Simulation summary

With PBEsol on HSE06 geometries, we obtain for the (As_Ga + V_Ga) complex in ZB gallium monoarsenide (charge 0, spin 1/2, about C1 symmetry, nucleus: As with 4 Ga at 2.45 to 2.48 Å, 4.05 Å from the atom with the most spin) (remark: probably depends on the cell's size; the isotropic part lacks core polarization; in a test radical the isotropic part was over 25% off the all-electron value) an isotropic part of the ⁷⁵As hyperfine interaction of 17.6 MHz and a ⁷⁵As dipolar hyperfine coupling A_dip (A∥ = A_iso + 2A_dip) of 17.5 MHz.